Simulation summary

AlPd5Sc4 (space group P4/mmm, No. 123) by r2SCAN → shear modulus 41.7 GPa, Young's modulus 113 GPa, Poisson ratio 0.35, density 7.15 g/cm³, hydrostatic bulk modulus 128 GPa, universal anisotropy index 0.19
Ag3ZrBr8 (space group R-3m) by HSE06 → sizes of the largest moments within atomic spheres (Br) 0.17 μB, sizes of the largest moments within atomic spheres (Ag) 0.11 μB
Ca2InSn (space group P21/m) by r2SCAN → mean Bader charge (Ca) 1.37 e, mean Bader charge (In) -1.16 e, mean Bader charge (Sn) -1.58 e
ThFeF6 (space group I4/mmm, No. 139) by r²SCAN+U → effective density of valence states at 300 K 1.5e+21 per cm³, distance to the valence top of the other spin 1.89 eV
RuNb2Si2 (space group P4/mbm, No. 127) by r2SCAN → states at the Fermi level 0.18 per eV per atom
CaSiP2O8 (space group P-3, No. 147) by r²SCAN shifted to the HSE06 gap → refractive index at long wavelengths 1.66, electronic permittivity 2.77, refractive index at 589 nm 1.67, birefringence at long wavelengths 0.007, birefringence at 589 nm 0.007, Abbe number 84
C8H12FeKN8 (space group C2/c, No. 15) by r²SCAN+rVV10 → other spins edge below the valence band top 0.59 eV, other spins edge above the conduction band bottom 3.23 eV
Ru2MnV (space group Fm-3m, No. 225) by r2SCAN → log moment slope with log volume 0.88, hydrostatic bulk modulus 238 GPa
Au4CuSi (space group P4/mmm, No. 123) by r2SCAN → nearest neighbours (Au–Si) 2.57 Å, nearest neighbours (Cu–Au) 2.59 Å
In2MnLiCl5 (space group Cmc21, No. 36) by r²SCAN+U+rVV10 → hole mass (along c) 0.71 m_e, hole mass (along a) 1.3 m_e, hole mass (along b) 15 m_e
UK2Br4F2 (space group C2/m, No. 12) by r²SCAN+U → effective density of valence states at 300 K 7.6e+19 per cm³, distance to the next valence band of its spin 0.23 eV, distance to the valence top of the other spin 0.87 eV
WCrCoO6 (space group P42nm, No. 102) by r²SCAN+U → electrons per atom (filled shells, O 2p) 4.9, band centre from the valence band top (filled shells, O 2p) -3.85 eV